Calculations on a slab model of the tetragonal Hf$_{0.5}$Zr$_{0.5}$O$_2$ (100) surface (P42/nmc, free-standing, 8 cation layers) (alternating Hf/Zr planes, 2 F substituting for each of 1 O per 37 Å² per side, indexed to a 3.6 × 3.6 × 5.2 Å cell) with PBEsol on r2SCAN+rVV10 geometries (remark: not checked against measurements; the bare film is only metastable; it may have no barrier to the lower form; only metastable) yield a substitution energy per O replaced with 2 F, relative to the clean slab, with HF as reactant and H$_2$O as by-product (negative if exothermic) of -2.937 eV. With PBEsol on r2SCAN+rVV10 geometries, we obtain for a free-standing slab model of the (101) surface of polar orthorhombic Pmn2_1 HfO$_2$ containing 6 cation layers (orientation indexed to a 3.4 × 5.1 × 3.8 Å cell, 1 H$_2$O taken up at each surface in every 26 Å² lateral cell, face naming from the as-cut polarization) (remark: the same calculation in r2SCAN+rVV10 missed its lab check; the film left that phase as it relaxed, and what it became depends on the search; rough, as the bare film leaves this phase) a mean H$_2$O uptake energy per molecule, relative to the adsorbate-free film (negative if downhill) of -1.608 eV.